{"formula": "In-Ga-Zn oxide (amorphous, 10:1:1 metal atomic ratio)", "case": "O atom (of those within 4 Å) whose 1s level changes most at an O vacancy holding two H (charge 0)", "xc": "LAK on r²SCAN geometries", "remark": "such values missed their lab check; a learned potential made the glass; some sites include a lasting rearrangement of the glass", "mean abs(C_Q) of ¹⁷O over 7 sites [MHz]": 3.04, "7-site minimum of the magnitude of C_Q = eQV_zz/h for O-17 [MHz]": 1.64, "largest absolute ¹⁷O NQCC (C_Q) of 7 oxygen sites [MHz]": 5.78, "standard deviation (1σ) of the magnitude of the ¹⁷O quadrupolar coupling constant C_Q over 7 sites [MHz]": 1.60}